Calculated properties

Within r2SCAN, Nb<sub>2</sub>V<sub>2</sub>CN<sub>3</sub> [Imm2, no. 44] (ε_[001] = -1.5%, uniaxial) is found to have a longest Nb–X distance (X = first-shell neighbor) of 2.203 Å and a mean ε<sub>trans</sub> of 0.361 %.

Within r2SCAN, Nb<sub>3</sub>W<sub>2</sub>Mo<sub>2</sub> [Fmm2, no. 42] is found to have a longest Nb–X distance (X = first-shell neighbor) of 3.330 Å.

Within r2SCAN, ordered Ta<sub>0.2</sub>Nb<sub>0.8</sub>N [C2/m, no. 12] (P = 15 GPa) is found to have a longest Nb–X distance (X = first-shell neighbor) of 2.353 Å and a ΔV/V<sub>0</sub> of -4.361 %.

Within PBEsol, VNbS<sub>4</sub> [Cmmm, no. 65] (P = 8 GPa) is found to have a longest Nb–X distance (X = first-shell neighbor) of 2.416 Å and a ΔV/V<sub>0</sub> of -5.940 %.